First-principles data

| Crystal | Space group | System | Theory | Remark | Result |
|---|---|---|---|---|---|
| orthorhombic Ge1 Si5 Sn2 | Amm2 | - | PBEsol | - | volume 23.6 Å³ per atom |
| Ga2SbAs | Pmn21 | - | PET-OMat-S (machine-learned potential) | - | energy relative to the P3m1 order -9.083 meV/atom |
| triclinic Cd2 Hg4 S3 Se3 | P1 | (010) biaxial strain, ε = +2% | PET-MAD-S 1.6 (machine-learned potential) | - | volume 28.1 Å³ per atom |
| rhombohedral Mg1 Se5 Sn4 | R3̄m | - | PET-OMat-S (machine-learned potential) | - | lowest optical phonon at the zone centre (negative if imaginary) 27.54 cm⁻¹ |
| 1T-MoS2 | P-3m1 | at 1 GPa | v2-sregTM | - | theoretical band gap 0.00 eV |
| orthorhombic K1 Na1 O6 Ta2 | Amm2 | (100) biaxial strain, ε = -1.5% | PBEsol | doubtful | shortest distance from K to its first shell of neighbours 2.765 Å |
| tetragonal Cu4 Sb2 Sc1 | P4₂/mnm | - | MGGAC | - | density of states within about 0.4 eV of the Fermi level 0.341 states/eV per atom |
| In4AlP3As2 | Imm2 | - | PET-OMAD-S (machine-learned potential) | - | formation energy -0.26 eV per atom |